Crystal  System  Functional  Remark  Result
reaction Si2Cl6* → 2 SiCl3* on Si-terminated CoSi2(111) precovered with 3.6 CO per nm²  supercell area of 1.12 nm²  optB88-vdW//rev-vdW-DF2  the same calculation in rev-vdW-DF2 missed its lab check on clean surfaces' barriers; only an estimate, as no saddle converged  activation barrier from the adsorbed reactant 0.99 eV; energy of the transition state relative to the gas-phase reactant 0.16 eV
reaction Rh(MeCp)(chd)* → Rh(MeCp)* + chd* on Rh(111) precovered with 7.6 CO per nm²  1.57 nm² cell, chd: 1,3-cyclohexadiene  RPBE//rev-vdW-DF2  the barrier may be too high, as the path starts above the reactants' lowest state; the reactant is unbound in this method, so this means little  activation barrier from the adsorbed reactant 1.54 eV
bond scission of adsorbed WO(C2H5)F3 that gives WO(C2H4)F3* and H* on tungsten (110)  -  rev-vdW-DF2  this method missed its lab check  activation barrier from the adsorbed reactant 0.76 eV
bond scission of adsorbed CH3CH(CH3)OH that gives CH3CH(CH3)O* and H* on platinum (111)  -  r2SCAN+rVV10//rev-vdW-DF2  the same calculation in rev-vdW-DF2 missed its lab check  activation barrier from the adsorbed reactant 0.83 eV; energy of the transition state relative to the gas-phase reactant -0.12 eV
reaction Ir(Me-amd)(CO)2* → Ir(CO)2* + Me-amd* on Ir(111) precovered with 23.0 B per nm²  1.61 nm² cell, Me-amd: N,N'-dimethylacetamidinate  rev-vdW-DF2  this method missed its lab check on clean surfaces' barriers; the layer has a lower arrangement that the search missed; the barrier may be far too high, as the path may not begin at the reactant's lowest pose; the search may have missed a lower arrangement of the layer; DFT didn't follow the whole path  activation barrier from the adsorbed reactant 1.15 eV; energy of the transition state relative to the gas-phase reactant -2.00 eV
reaction Hf(NH2)Cp2Cl* → Hf(HCl)Cp2(NH)* on Hf/N-terminated HfN(100)  -  RPBE//rev-vdW-DF2  the barrier may be far too high, as the path may not begin at the reactant's lowest pose; the path's real top is probably higher; probably too high; only an estimate, as no saddle converged; a reactant or product has no intact minimum  activation barrier from the adsorbed reactant 3.14 eV
dissociation of adsorbed CHCCHCHC to adsorbed CHCCH and CHC on N-terminated ε-TaN(10-11)  -  RPBE//rev-vdW-DF2  the barrier may be far too high, as the path may not begin at the reactant's lowest pose  activation barrier from the adsorbed reactant 1.11 eV
decomposition of adsorbed CNH to adsorbed NH and adsorbed atomic carbon on Al/Ru-terminated RuAl(110)  -  r2SCAN+rVV10//rev-vdW-DF2  the same calculation in rev-vdW-DF2 missed its lab check; the slab's lower magnetic state isn't used  activation barrier from the adsorbed reactant 0.99 eV
surface step Al(C2H5)3(ads) → Al(C2H5)2(ads) + C2H5(ads) on Al/Sc-terminated Al3Sc(111) with a preadsorbed C2H5 coverage of 5.2 nm⁻²  supercell area of 1.16 nm²  r2SCAN+rVV10//rev-vdW-DF2  the same calculation in rev-vdW-DF2 missed its lab check on clean surfaces' barriers; the layer rearranges into a higher form than its reference, and a lower one may exist  activation barrier from the adsorbed reactant 1.95 eV; energy of the transition state relative to the gas-phase reactant 1.27 eV
reaction Si2H6* → SiH3SiH2* + H* on Si-terminated MnP-type RhSi(011) (axes b < a < c) precovered with 4.4 PF3 per nm²  supercell area of 1.58 nm²  optB88-vdW//rev-vdW-DF2  the same calculation in rev-vdW-DF2 missed its lab check on clean surfaces' barriers; an adsorbed state may be short-lived  activation barrier from the adsorbed reactant 0.27 eV; reverse activation barrier from the separately adsorbed products 0.49 eV
the reaction HCOOH* → HCO* + OH* on Mo(110) precovered with 3.6 PF3 per nm²  1.12 nm² cell  rev-vdW-DF2  this method missed its lab check on clean surfaces' barriers  activation barrier from the adsorbed reactant 0.28 eV; reverse activation barrier from the separately adsorbed products 1.81 eV; energy of the transition state less that on the clean surface, both relative to the gas -0.12 eV
dissociation of adsorbed SiH3CH3 into adsorbed SiH2CH3 and H on CO-precovered Ni/Si-terminated NiSi(111) (8.6 CO/nm²)  supercell area of 1.16 nm²  optB88-vdW//rev-vdW-DF2  the same calculation in rev-vdW-DF2 missed its lab check on clean surfaces' barriers; the surface itself rearranges  activation barrier from the adsorbed reactant 1.09 eV; energy of the transition state relative to the gas-phase reactant 0.62 eV; energy of the transition state less that on the clean surface, both relative to the gas 0.75 eV
the reaction CH3CH(CH3)NCCH3* → CH3CH(CH3)NCCH2* + H* on Al/Cu-terminated η2-CuAl(001) (axes b < c < a)  -  RPBE//rev-vdW-DF2  -  activation barrier from the adsorbed reactant 1.28 eV
the reaction PH3* → PH2* + H* on Al-terminated Ni2Al3(10-11)  -  rev-vdW-DF2  this method missed its lab check  activation barrier from the adsorbed reactant 0.34 eV; energy of the transition state relative to the gas-phase reactant -0.39 eV
reaction TiCpCl* → Ti(Cp)* + Cl* on Si/Ti-terminated Ti5Si3(0001)  -  rev-vdW-DF2  this method missed its lab check; the program warned about an electronic state  activation barrier from the adsorbed reactant 0.44 eV
reaction Ru(tmm)(CO)3* → Ru(CH2C(CH)CH2)(CO)3* + H* on Ru(10-15) precovered with 8.9 O per nm²  1.69 nm² cell, tmm: trimethylenemethane  rev-vdW-DF2  this method missed its lab check on clean surfaces' barriers; the layer rearranges into a higher form than its reference, and a lower one may exist; an adsorbed state may be short-lived; the layer has a lower arrangement that the search missed; the search may have missed a lower arrangement of the layer; the barrier may be too low, as DFT didn't follow the whole path  activation barrier from the adsorbed reactant 1.30 eV
the reaction Ti(CH3CH(CH3)O)3* → Ti(CH3CH(CH3)O)2* + CH3CH(CH3)O* on Si/Ti-terminated C54-TiSi2(131) (axes a < b < c)  -  rev-vdW-DF2  this method missed its lab check; the barrier may be too low, as DFT didn't follow the whole path  activation barrier from the adsorbed reactant 1.35 eV
the reaction Mo((CH3)3CN)2(N(CH3)2)2* → Mo(CH3C(CH2)(CH3)N)((CH3)3CN)(N(CH3)2)2* + H* on Si-terminated tetragonal MoSi2(112) precovered with 2.4 N(CH3)2 per nm²  1.65 nm² cell  r2SCAN+rVV10//rev-vdW-DF2  the same calculation in rev-vdW-DF2 missed its lab check on clean surfaces' barriers; the layer rearranges into a higher form than its reference, and a lower one may exist  activation barrier from the adsorbed reactant 1.85 eV; energy of the transition state relative to the gas-phase reactant -0.82 eV
CH2C* dissociation into CH2* and C* on the Al-terminated NiAl(100) surface  -  rev-vdW-DF2  this method missed its lab check  activation barrier from the adsorbed reactant 1.41 eV
the reaction CCCHC(CF2)O* → CCCHC(CF)O* + F* on Al/Cu-terminated θ-CuAl2(101)  -  RPBE//rev-vdW-DF2  -  activation barrier from the adsorbed reactant 0.80 eV
the reaction ZrI2* → ZrI* + I* on Al-terminated D023-ZrAl3(110)  -  RPBE//rev-vdW-DF2  -  activation barrier from the adsorbed reactant 0.48 eV
SiH3Cl* → SiH2Cl* + H* on Ru/Si-terminated CsCl-type RuSi(110) with 14.4 Si/nm² preadsorbed  supercell area of 0.97 nm²  RPBE//rev-vdW-DF2  the reactant is unbound in this method, so this means little  activation barrier from the adsorbed reactant 0.92 eV
reaction Co(CO)3(NO)* → Co(CO)3* + NO* on Co/Si-terminated CoSi(100) precovered with 4.3 I per nm²  supercell area of 1.17 nm²  RPBE//rev-vdW-DF2  the surface itself rearranges; an adsorbed state may be short-lived; the reactant is unbound in this method, so this means little; the top lies below the separated reactants or products  activation barrier from the adsorbed reactant -0.04 eV
the reaction SiClI* → SiI* + Cl* on Si-terminated Mo5Si3(110)  -  optB88-vdW//rev-vdW-DF2  the same calculation in rev-vdW-DF2 missed its lab check  activation barrier from the adsorbed reactant 0.77 eV
the reaction WCl5* → WCl4* + Cl* on Si-terminated tetragonal WSi2(112) precovered with 4.8 CH3 per nm²  1.24 nm² cell  rev-vdW-DF2  this method missed its lab check on clean surfaces' barriers; an adsorbed state may be short-lived; the surface itself rearranges; the layer rearranges into a higher form than its reference, and a lower one may exist; getting through the layer probably has a higher barrier  activation barrier from the adsorbed reactant 0.81 eV
reaction Hf(MeCp)* → Hf* + (MeCp)* on Si-terminated HfSi(210) (axes b < c < a)  -  RPBE//rev-vdW-DF2  a much lower path may exist  activation barrier from the adsorbed reactant 2.21 eV
AlI3(ads) → AlI2(ads) + I(ads) on Al3Ta(110) (Al termination, Al precoverage 17.2 nm⁻²)  supercell area of 1.4 nm²  RPBE//rev-vdW-DF2  -  activation barrier from the adsorbed reactant 0.02 eV; energy of the transition state relative to the gas-phase reactant -0.47 eV; energy of the transition state less that on the clean surface, both relative to the gas 0.86 eV
elementary step Ni(CH2CHCH2)2* → Ni(CH2CHCH2)* + CH2CHCH2* over the Si termination of NiSi2(111) in the presence of preadsorbed iodine (5.2 atoms/nm²)  supercell area of 1.15 nm²  optB88-vdW//rev-vdW-DF2  the same calculation in rev-vdW-DF2 missed its lab check on clean surfaces' barriers  activation barrier from the adsorbed reactant 0.16 eV; energy of the transition state relative to the gas-phase reactant -1.66 eV; energy of the transition state less that on the clean surface, both relative to the gas 1.17 eV
bond scission of adsorbed CH3N(C)CHCHO that gives CH3N(C)CHCO* and H* on cobalt (0001)  -  RPBE//rev-vdW-DF2  -  activation barrier from the adsorbed reactant 0.94 eV